When cubic Zn2AuLa (F-43m) is calculated with DFT (r2SCAN), the absorption cross section per unit volume of a small sphere in water from 400 to 700 nm is 26 μm²/μm³ and the absorption cross section per unit volume of a small sphere in water from 700 to 1350 nm is 2.9 μm²/μm³.